{"formula": "clean (001) face of HfO2 in the monoclinic phase", "case": "surface Hf atom (bonded to 6 O, and to Cl of the adsorbate; 1.1 Å below the adsorbate-free surface's top heavy atom) beside reacted AlCl3 (split into AlCl2 (on Hf and O) and Cl (on Hf)), coverage 0.95 per nm²", "xc": "HSE06 ΔSCF on r2SCAN+rVV10 geometries", "remark": "its lab check passed, but had no case like this; the surface is metastable, as it has a lower form; other products may be lower; less sure for a transition metal in a compound", "EB(Hf 4f7/2) − EB(substrate Hf 4f7/2) [eV]": 0.14}